{"compound": "Cu4Al", "space_group": "P21/m", "method": "MACE-MPA-0 (machine-learned potential)", "mean atomic volume [Å^3/atom]": 12.3}
{"compound": "Y2MnGa3", "space_group": "P63/mmc", "method": "r²SCAN", "mean atomic volume [Å^3/atom]": 19.4}